DFT results

Q: What does ωB97M-V//ωB97X-D3(BJ) give for the gas-phase dissociative electron attachment e⁻ + PGMEA → CH3OCH2CHCH3 + OAc⁻ (parent molecule: 1-methoxy-2-propyl acetate) (remark: not checked against measurements)?
A: The thermochemical onset at 0 K is 0.65 eV.

Q: What does HSE give for As substituting for S in free-standing monolayer 2H-MoS₂ (remark: such sites, shapes and spins missed their lab check)?
A: The nearest-neighbor As–Mo distance in charge state +1 is 2.59 Å, the Bader charge on As (q = +1) is -0.09 e, the total spin magnetization for charge state 0 is 1 μ_B, the nearest-neighbor As–Mo distance in charge state 0 is 2.54 Å, the Bader charge on As (q = 0) is -0.17 e and the total spin magnetization for charge state -1 is 0.0 μ_B.

Q: What does RPBE//r2SCAN+rVV10 give for the etch step (*O)SiF3 + HF(g) + NH3(g) → *OH + NH3(g) + SiF4(g) (HF breaking the last Si-O back bond, with NH3 as the proton's relay; once the site has reacted with 1 HF) on amorphous SiO₂ surface with 4.1 fluorine atoms per square nanometer (Si site, reactant r(Si-F) = 1.56, 1.57, 1.57 Å and r(Si-O) = 1.61 Å, rupture of the 1.61 Å bond, A_cell = 1.45 nm²) (remark: r2SCAN+rVV10 missed its lab check on barriers; a barrierless path may exist; a higher saddle may lie on the way; a lower adsorbed state, with the proton already passed, may exist; one patch of a glass that a learned potential made; one site of one small amorphous model; the saddle covers only a later part of the step; the surface is metastable, as it has a lower form)?
A: The E(TS) − E(adsorbed reactants) is -0.05 eV and the ΔE_overall (maximum of later-state minus earlier-state energy, incl. desorption) is 0.24 eV.

Task: estimate the rev-vdW-DF2 result for the reaction Ru(Cp)* → Ru(cyclo[CCHCHCHCH])* + H* on Ru(0001) precovered with 3.9 N per nm² (periodic surface cell of 1.02 square nanometres) (remark: this method puts whole depositions too far uphill; the layer rearranges into a higher form than its reference, and a lower one may exist; the search may have missed a lower arrangement of the layer).
Answer: ΔE_rxn (species adsorbed separately) 0.70 eV